Calculations on a substitutional Bi impurity at the Be site (Bi_Be) in bromellite (BeO) with HSE06 hybrid DFT yield a distance from the Bi atom to its nearest neighbour, O (charge +3) of 1.94 Å, a displacement of the Bi atom from the lattice site (charge +3) of 0.14 Å, a distance from the Bi atom to its nearest neighbour, O (charge +2) of 2.02 Å, a displacement of the Bi atom from the lattice site (charge +2) of 0.03 Å, a distance from the Bi atom to its nearest neighbour, O (charge +1) of 2.09 Å and a displacement of the Bi atom from the lattice site (charge +1) of 0.02 Å.